Computed values

Al4W2Mo3 (P-3m1, no. 164) | PET-OMAD-S (machine-learned potential) | formation energy per atom: 0.1 eV per atom
LaPt2Ga (P63/mmc, no. 194) | BLYP (remark: doubtful) | D(E) averaged from about 0.2 eV below to about 0.2 eV above EF: 0.493 states/eV per atom
Hf2W7 (P-3m1, no. 164), -2% biaxial strain in the (0001) plane | MVS | computed bandgap: 0.0 eV
Ag5Al4 (P-1, no. 2), +1.5% uniaxial strain along [001] | PBEsol | average volume per atom: 16 A^3/atom
NiAl3 (Pmmm, no. 47), -0.8% biaxial strain in the (001) plane | PET-OMAD-S (machine-learned potential) | average volume per atom: 14 A^3/atom
BaCo3Cu2 (P6/mmm, no. 191) | r²SCAN | average volume per atom: 16 A^3/atom
Kr (P63/mmc, no. 194), at 8 GPa | HSE06+D3 | computed bandgap: 9.3 eV; vs lab value: Kr (solid) at ambient pressure: band gap 11.6 eV (between occupied and unoccupied single-particle bands)
Pb2Mg6Se4Te3S (Fmm2) | WC (remark: doubtful: it includes the strain energy of another functional's geometry) | formation energy per atom: -0.9 eV per atom
NiGaSe2 (P-4m2, no. 115) | PET-OMat-S (machine-learned potential) | elastic stiffness c44: 30.12 GPa | ν_VRH: 0.352 | speed of sound (longitudinal, polycrystalline): 4.027 km s⁻¹ | transverse sound velocity vt of the polycrystalline aggregate: 1.922 km s⁻¹ | Debye temperature (elastic): 230.7 K
C22H12S4 (P-1, no. 2), at 2 GPa | HSE06+D3 (remark: doubtful: two programs disagree under rVV10) | directionally averaged hole effective mass (harmonic mean): 3.086 mₑ
Pt2Pd8MgInGe2 (I4/mmm), +1.2% biaxial strain in the (001) plane | r²SCAN | average volume per atom: 16 A^3/atom
ordered GeS0.25Se0.5Te0.25 (P2/m, no. 10), at 1.5 GPa | PBEsol | average volume per atom: 21 A^3/atom
Sr2CaNAs (Imma, no. 74) | BLYP+D3 | directionally averaged hole effective mass (harmonic mean): 0.253 mₑ
Ti2IrPtCu2Al2 (P-4m2, no. 115) | r²SCAN | formation energy per atom: -0.8 eV per atom
CS2 (R-3c) | r2SCAN+rVV10 | average volume per atom: 26 A^3/atom
C6H8FNSe2 (P41, no. 76) | r2SCAN+D3(BJ) (remark: doubtful: the cell isn't fully relaxed) | electron effective mass m*: 3.40 mₑ